Compound & Symmetry & Functional & Result \\
\hline
Hf2Zn3In3 & Pmmm & DFT-r2SCAN & density of states at the Fermi level 0.26 per eV per atom \\
Fe$_3$Sn & Pm$\bar{3}$m & DFT-r2SCAN & Bader volume averaged over Fe sites 12.7 Å3; Bader volume averaged over Sn sites 17.9 Å3 \\
Sr2ScGaTe5 & Cmc21 & r2SCAN+rVV10 & formation energy relative to the convex hull 16 meV atom⁻¹; E$_{coh}$ 4.04 eV/atom; crystal density 5.38 g cm⁻³; SOC-corrected formation energy -1.399 eV/atom \\
Mg3PdBi & P21/m & DFT-r2SCAN & n(Pd 4d) per atom summed over filled states 9.6; centroid of the occupied Pd 4d PDOS (E$_F$ = 0) -3.33 eV; n(Bi 6s) per atom summed over filled states 1.9; centroid of the occupied Bi 6s PDOS (E$_F$ = 0) -11.15 eV; n(Bi 6p) per atom summed over filled states 4.5; centroid of the occupied Bi 6p PDOS (E$_F$ = 0) -2.67 eV \\
C$_{19}$H$_{16}$BrOP & P2$_1$ & DFT-HSE06 & theoretical band-gap energy 4.2 eV \\
K$_2$Ga$_2$Sn & I4/mmm & DFT-r2SCAN & volume 32 A^3/atom \\
Rb$_2$Mg$_3$GeP$_4$ & C222 & r2SCAN+rVV10 & minimum Ge–P interatomic distance 2.40 angstrom; minimum Mg–P interatomic distance 2.53 angstrom; minimum Rb–P interatomic distance 3.56 angstrom \\
bcc chromium metal & - & DFT-r2SCAN & magnetization M 0.0 μB/atom \\
DyRhGe2 & Immm & DFT-r2SCAN & R(450 nm) 46 %; R(550 nm) 45 %; R(633 nm) 46 %; R(650 nm) 47 % \\
Cu$_3$InTe$_4$ & P$\bar{4}$m2 & r2SCAN+rVV10 & imaginary dielectric function ε$_2$ (interband only) at 0.5 eV 46; imaginary dielectric function ε$_2$ (interband only) at 0.75 eV 20; imaginary dielectric function ε$_2$ (interband only) at 1 eV 12; imaginary dielectric function ε$_2$ (interband only) at 1.25 eV 6.7; imaginary dielectric function ε$_2$ (interband only) at 1.5 eV 3.9; imaginary dielectric function ε$_2$ (interband only) at 2 eV 3.8 \\
BaAuScS$_3$ & P2$_1$/m & DFT-r2SCAN & m$_h$* (∥ b) 0.31 m_0; effective mass of holes normal to the (100) plane 1.7 m_0; hole mass parallel to the c-axis 4.3 m_0 \\
Y6Ag2Al & Immm & DFT-r2SCAN & magnetization M 0.0 μB/atom \\
K$_2$TbTmTe$_4$ & P2/m & r2SCAN+rVV10 & electron band mass 0.50 m_0 \\
TlAgMg$_2$S$_4$ & I$\bar{4}$2m & DFT-r2SCAN & minimum Mg–S interatomic distance 2.45 angstrom; minimum Tl–S interatomic distance 2.55 angstrom; minimum Ag–S interatomic distance 2.56 angstrom \\
La$_2$MgSnN & P4/mmm & DFT-r2SCAN & elastic modulus c$_{11}$ 150 GPa; elastic modulus c$_{12}$ 34.9 GPa; elastic modulus c$_{13}$ 51.5 GPa; elastic modulus c$_{33}$ 101 GPa; elastic modulus c$_{44}$ 65.1 GPa; elastic modulus c$_{66}$ 30.6 GPa \\
Na$_2$Ru(OH)$_6$ & P$\bar{3}$ & r2SCAN+rVV10 & H-site V$_{zz}$ 3.78 ×10²¹ V/m²; η$_Q$(H) 0.04; H quadrupolar coupling constant C$_Q$ (absolute value) 0.261 MHz; highest H NQR frequency 0.198 MHz \\
TiTaNb$_2$Mo & P2$_1$/m & DFT-r2SCAN & R(450 nm) 53 %; R(550 nm) 54 %; R(633 nm) 58 %; R(650 nm) 58 % \\
CoRh$_3$Al$_4$ & P4/mmm & DFT-r2SCAN & volume 13 A^3/atom \\
CaPdAgIn & F$\bar{4}$3m & DFT-r2SCAN & bare Drude plasma energy 6.68 eV; lowest plasmon excitation energy 11.30 eV; plasmonic FOM (−Re ε/Im ε) at 633 nm 2.7; percentage of solar radiation absorbed by an opaque slab 24 %; visible light transmittance of a 10 nm film 56 %; average interband contribution to Im(ε) in the 800–2500 nm range 25 \\
SrZr$_3$N$_4$ & R$\bar{3}$m & DFT-r2SCAN & bare Drude plasma energy 4.63 eV; lowest principal unscreened plasma frequency 3.92 eV; lowest plasmon excitation energy 2.17 eV; width of the transparent window on the high-energy side of the plasmon 0.31 eV; plasmonic FOM (−Re ε/Im ε) at 633 nm 2.5; percentage of solar radiation absorbed by an opaque slab 39 % \\
Ni$_{14}$RhCu & Amm2 & DFT-r2SCAN & 3d-projected local density of states at the Fermi level per eV per nickel atom 1.18; 4d-projected local density of states at the Fermi level per eV per rhodium atom 0.87; 3d-projected local density of states at the Fermi level per eV per copper atom 0.34 \\
Hf$_2$TaAg & P4/mmm & DFT-r2SCAN & Hf-site V$_{zz}$ 3.18 ×10²¹ V/m²; η$_Q$(Hf) 0.00; Hf quadrupolar coupling constant C$_Q$ (absolute value) 259 MHz; highest Hf NQR frequency 55.6 MHz; Ta-site V$_{zz}$ 12.5 ×10²¹ V/m²; η$_Q$(Ta) 0.00 \\
Na$_2$Mg(H$_2$P$_2$O$_7$)$_2$·4H$_2$O & P2$_1$/m & r2SCAN+rVV10 & minimum H–O interatomic distance 0.97 angstrom; minimum P–O interatomic distance 1.49 angstrom; minimum Mg–O interatomic distance 2.05 angstrom; minimum Na–O interatomic distance 2.28 angstrom \\
CaScAsO & Pmma & DFT-r2SCAN & formation energy relative to the convex hull 75 meV atom⁻¹; E$_{coh}$ 5.34 eV/atom; crystal density 3.54 g cm⁻³ \\
RhGaGe2 & Cmcm & DFT-r2SCAN & volume 16 A^3/atom \\
URb2Te4 & #139 & r2SCAN+rVV10 & n(Rb 4p) per atom summed over filled states 6.0; centroid of the occupied Rb 4p PDOS (E$_F$ = 0) -11.32 eV; n(U 6d) per atom summed over filled states 3.0; n(U 5f) per atom summed over filled states 2.9; centroid of the occupied U 5f PDOS (E$_F$ = 0) -1.07 eV; n(Te 5s) per atom summed over filled states 1.7 \\
Sr$_2$Ag$_3$ZnSn$_4$ & P$\bar{4}$m2 & DFT-r2SCAN & theoretical band-gap energy 0.0 eV \\
C11H16BrClNOPt & P-1 & r2SCAN+rVV10 shifted to the HSE06 gap & refractive index n (λ → ∞) 1.80; electronic part of the relative permittivity (ε$_{el}$) 3.25; index of refraction at 589 nm 1.85; birefringence in the long-wavelength limit 0.148; Δn at 589 nm 0.166; V-number 25 \\
RbGaUBr$_6$ & P$\bar{3}$1c & r2SCAN+U & n(U 5f) per atom summed over filled states 2.8; U 5f-band center vs. VBM (occupied states) -0.98 eV; n(Br 4p) per atom summed over filled states 5.3; Br 4p-band center vs. VBM (occupied states) -2.13 eV \\
FrCrV$_2$O$_7$ & P2/c & DFT-HSE06 & largest sphere-integrated Cr moment magnitude 2.41 Bohr magnetons \\
calcium cyanamide (CaCN$_2$) & P2$_1$/c & r2SCAN shifted to the HSE06 gap & direct optical absorption onset E$_{onset}$ at 1 μm⁻¹ 5.46 eV; theoretical onset energy in excess of the band gap E$_g$ 0.06 eV; direct optical absorption onset E$_{onset}$ at 10 μm⁻¹ 5.70 eV; direct optical absorption coefficient α at λ = 589 nm 0.00 per μm; ideal solar conversion efficiency of a 0.5 micron thick PV cell without phonon-assisted absorption 0.0 % \\
YPSe$_3$S & P$\bar{1}$ & r2SCAN+rVV10 & Y-site V$_{zz}$ -3.85 ×10²¹ V/m²; η$_Q$(Y) 0.50; P-site V$_{zz}$ -1.73 ×10²¹ V/m²; η$_Q$(P) 0.32; S-site V$_{zz}$ 17.1 ×10²¹ V/m²; η$_Q$(S) 0.10 \\